DFT results

| Compound | Symmetry | Method | Remark | K<sub>0</sub> [GPa] |
|---|---|---|---|---|
| rhombohedral Ge<sub>3</sub>C | R-3m | MACE-MPA-0 (machine-learned potential) | - | 65 |
| Cd2HgSSe2 | Cmc21 | DFT-PBEsol | - | 54 |
| Ti4SnC2Se | P-6m2 | DFT-PBEsol | - | 158 |
| tetragonal Mg<sub>4</sub>TiPt<sub>5</sub> | P4/mmm | PET-OMAD-S (machine-learned potential) | - | 132 |
| tetragonal ordered Ta<sub>0.25</sub>Nb<sub>0.75</sub>Ni | I4mm | DFT-r2SCAN | - | 210 |
| tetragonal Mn<sub>3</sub>CuIn<sub>4</sub> | I4/mmm | DFT-PBEsol | not the ground state | 94 |
| monoclinic CaP<sub>4</sub> | P2<sub>1</sub>/c | DFT-PBEsol | - | 51 |
| TaV2W3 | P4/mmm | SevenNet-l3i5 (machine-learned potential) | - | 252 |
| monoclinic Y<sub>5</sub>AgS<sub>4</sub> | C2/m | PET-MAD-S 1.6 (machine-learned potential) | - | 81 |
| orthorhombic Gd<sub>2</sub>ZrO<sub>5</sub> | Cmcm | DFT-PBEsol | - | 144 |
| monoclinic Ag<sub>2</sub>SiTe<sub>3</sub> | P2<sub>1</sub>/c | PET-OMAD-S (machine-learned potential) | - | 34 |
| triclinic TiRhPtPd | P-1 | PET-OMat-S (machine-learned potential) | - | 214 |
| tetragonal Ti<sub>2</sub>V<sub>2</sub>Mn | I4/mmm | MACE-MPA-0 (machine-learned potential) | - | 134 |
| hexagonal Ca<sub>2</sub>LaGa<sub>6</sub> | P6/mmm | PET-MAD-S 1.6 (machine-learned potential) | - | 55 |
| orthorhombic Cr<sub>3</sub>Au<sub>5</sub> | Cmmm | DFT-r2SCAN | not the ground state | 123 |
| monoclinic Nb<sub>4</sub>Pd<sub>4</sub>SiGe<sub>3</sub> | Pm | PET-OMat-S (machine-learned potential) | - | 179 |
| monoclinic Hg<sub>2</sub>Zn<sub>7</sub>CdS<sub>4</sub>Se<sub>6</sub> | Cm | PET-OMAD-S (machine-learned potential) | - | 62 |
| cubic Mg<sub>6</sub>In<sub>2</sub>N | Fm-3m | DFT-PBEsol | - | 53 |
| TaTi3Nb10Pd2 | Pmmm | PET-MAD-S 1.6 (machine-learned potential) | - | 139 |
| rhombohedral CaMgSbI | R-3m | MACE-MPA-0+D3(BJ) (machine-learned potential) | - | 20 |
| Cu2CdGeSe2S2 | Fmm2 | MACE-MPA-0 (machine-learned potential) | - | 59 |
| TiCoIr | Imma | MACE-MPA-0 (machine-learned potential) | - | 229 |
| monoclinic Cd<sub>2</sub>MnNbO<sub>6</sub> | C2 | MACE-MPA-0 (machine-learned potential) | not the ground state | 115 |
| monoclinic Rb<sub>2</sub>CaSn<sub>2</sub>Se<sub>4</sub> | C2/m | DFT-PBEsol | - | 23 |
| tetragonal Hf<sub>2</sub>Ni<sub>2</sub>AlSb | I-42d | DFT-PBEsol | - | 141 |
| orthorhombic Fe<sub>4</sub>PdNi<sub>5</sub> | Pmmm | DFT-PBEsol | - | 213 |
| monoclinic Ag<sub>4</sub>CuAl<sub>3</sub> | P2/m | MACE-MPA-0 (machine-learned potential) | - | 89 |
| rhombohedral SrEuCa<sub>12</sub> | R-3 | MACE-MPA-0 (machine-learned potential) | - | 17 |
| orthorhombic TiIr<sub>2</sub>Al<sub>8</sub> | Immm | DFT-HSE06 | - | 143 |
| orthorhombic ordered Hf<sub>0.25</sub>Ti<sub>1.75</sub>N | Imm2 | DFT-PBEsol | - | 215 |
| orthorhombic Pd<sub>8</sub>Zn<sub>3</sub>P<sub>2</sub> | Cmmm | PET-OMAD-S (machine-learned potential) | doubtful: it relaxed to a cell whose proportions differ from the given one's by over 8% | 155 |
| monoclinic Ta<sub>2</sub>CrS<sub>5</sub>Se | Cm | rVV10 | - | 48 |